Formula & Space group & System & Method & Substitution energy E_sub [eV] \\
\hline
Pd₄NiCuSn₂ intermetallic & Pmmm, no. 47 & Ag on the Ni site, 1 of 4 replaced & r2SCAN+rVV10 & 0.5 \\